{"compound": "monoclinic hafnium oxide", "system": "Sr–Zr defect pair (Sr_Hf–Zr_Hf), charge -1, spin 1/2, about C1 symmetry, nucleus: Hf with 7 O at 2.02 to 2.42 Å, 2.03 Å from the atom with the most spin", "method": "PBEsol on HSE06 geometries", "remark": "the isotropic part lacks core polarization", "isotropic component of the ¹⁷⁷Hf hyperfine tensor [MHz]": -16.8, "¹⁷⁷Hf dipolar HFC A_dip (A∥ = A_iso + 2A_dip) [MHz]": -0.70}